Crystal  Case  Theory  Remark  Binding constant expressed as log10 K at 25 °C
aqueous complexation reaction [Fe(C3H4N2)2(H2O)4]3+ + C3H4N2 = [Fe(C3H4N2)3(H2O)3]3+ + H2O  ligand, in any protonation state: imidazole  PBE0-D3(BJ)/SMD//B3LYP-D4 with 12 explicit outer waters  the same calculation in ωB97M-V/SMD missed its lab check; the method's mean absolute error on like measurements is 3.3 log units  1.1
binding of the H2PO4⁻ anion to [Cr(H2PO4)(H2O)5]²⁺ yielding [Cr(H2PO4)2(H2O)4]⁺ + H2O in water  ligand, in any protonation state: phosphate  PBE0-D3(BJ)/SMD//B3LYP-D4 with no outer waters  the same calculation in ωB97M-V/SMD missed its lab check; the method's mean absolute error on like measurements is 10.0 log units  11.7